DFT results

Within r²SCAN+rVV10, InSb4Se7 [P-3m1] is found to have a mass density of 5.964 g/cm^3, a mean nearest-neighbour (NN) spacing of 2.833 angstrom, a cell parameter a of 4.052 angstrom, a cell length c of 22.61 angstrom and a mean radius of the first coordination shell around the selenium site of 2.896 angstrom.

WTe3 [Cmcm] was studied in r²SCAN+rVV10, where its mass density equals 9.140 g/cm^3, its mean nearest-neighbour (NN) spacing equals 2.802 angstrom, its cell parameter a equals 3.564 angstrom, its lattice parameter b equals 13.72 angstrom, its cell length c equals 8.421 angstrom and its mean distance between the tungsten site and the 8 closest atoms equals 2.829 angstrom.

Within r²SCAN, WNiS4 [P2/c] is found to have a mass density of 6.183 g/cm^3, a mean nearest-neighbour (NN) spacing of 2.298 angstrom, a cell parameter a of 5.153 angstrom, a lattice parameter b of 6.644 angstrom, a cell length c of 5.819 angstrom and a conventional-cell β of 91.33 degrees.

Within r²SCAN, SiC7 [Cm] is found to have a mass density of 3.389 g/cm^3, a mean nearest-neighbour (NN) spacing of 1.595 angstrom, a cell parameter a of 10.00 angstrom, a lattice parameter b of 2.651 angstrom, a cell length c of 4.662 angstrom and a conventional-cell β of 117.2 degrees.

Within r²SCAN, Ta2Si6C7Ge [R3m] is found to have a mass density of 5.802 g/cm^3, a mean nearest-neighbour (NN) spacing of 1.944 angstrom, a cell parameter a of 3.206 angstrom, a cell length c of 66.30 angstrom and a mean distance between the tantalum site and the 4 closest atoms of 2.075 angstrom.

Al3InN3Sb [Cm] was studied in GGA-PBEsol, where its mass density equals 4.757 g/cm^3, its mean nearest-neighbour (NN) spacing equals 2.027 angstrom, its cell parameter a equals 12.56 angstrom, its lattice parameter b equals 3.112 angstrom, its cell length c equals 8.529 angstrom and its conventional-cell β equals 131.2 degrees.

Within r²SCAN, Zn2BaSi [Pmmn] is found to have a mass density of 5.511 g/cm^3, a mean nearest-neighbour (NN) spacing of 2.753 angstrom, a cell parameter a of 4.368 angstrom, a lattice parameter b of 5.709 angstrom, a cell length c of 7.158 angstrom and a minimum distance from Zn to any other atom of 2.566 angstrom.

W7Hf2 [P-3m1] was studied in r²SCAN, where its mass density equals 18.09 g/cm^3, its mean nearest-neighbour (NN) spacing equals 2.725 angstrom, its cell parameter a equals 4.563 angstrom, its cell length c equals 8.366 angstrom and its mean distance between the hafnium site and the 8 closest atoms equals 2.808 angstrom.

AgRuP [F-43m] was studied in r²SCAN, where its mass density equals 8.618 g/cm^3, its mean nearest-neighbour (NN) spacing equals 2.467 angstrom, its cell parameter a equals 5.697 angstrom and its mean distance between the silver site and the 4 closest atoms equals 2.467 angstrom.

BiAs7O12 [P1] was studied in rev-vdW-DF2, where its mass density equals 5.075 g/cm^3, its mean nearest-neighbour (NN) spacing equals 1.840 angstrom, its cell parameter a equals 5.468 angstrom, its lattice parameter b equals 6.867 angstrom, its cell length c equals 8.064 angstrom and its mean radius of the first coordination shell around the arsenic site equals 2.080 angstrom.

Within HSE06, ordered Zr0.75Ti0.25S2 [Cmmm] is found to have a mass density of 3.608 g/cm^3, a mean nearest-neighbour (NN) spacing of 2.454 angstrom, a cell parameter a of 8.514 angstrom, a lattice parameter b of 8.559 angstrom, a cell length c of 7.301 angstrom and a mean distance between the sulfur site and the 3 closest atoms of 2.517 angstrom.

SnTaSe4 [C2/m] was studied in r²SCAN+rVV10, where its mass density equals 6.771 g/cm^3, its mean nearest-neighbour (NN) spacing equals 2.618 angstrom, its cell parameter a equals 13.85 angstrom, its lattice parameter b equals 3.677 angstrom, its cell length c equals 6.753 angstrom and its conventional-cell β equals 118.6 degrees.

SbAlPAs [Cm] was studied in r²SCAN, where its mass density equals 4.347 g/cm^3, its mean nearest-neighbour (NN) spacing equals 2.465 angstrom, its cell parameter a equals 15.08 angstrom, its lattice parameter b equals 3.963 angstrom, its cell length c equals 6.648 angstrom and its conventional-cell β equals 101.6 degrees.

Cs2RbRhO6 [Fm-3m] was studied in r²SCAN, where its mass density equals 4.770 g/cm^3 and its cell parameter a equals 9.150 angstrom.

Ni3Pt3Co2 [Pm] was studied in r²SCAN, where its mass density equals 14.49 g/cm^3, its mean nearest-neighbour (NN) spacing equals 2.531 angstrom, its cell parameter a equals 5.221 angstrom, its lattice parameter b equals 3.677 angstrom, its cell length c equals 5.828 angstrom and its conventional-cell β equals 115.7 degrees.

Within r²SCAN, SnCd4Se5 [R-3m] is found to have a mass density of 6.714 g/cm^3, a mean nearest-neighbour (NN) spacing of 2.860 angstrom, a cell parameter a of 4.071 angstrom, a cell length c of 49.78 angstrom and a mean distance between the cadmium site and the 6 closest atoms of 2.857 angstrom.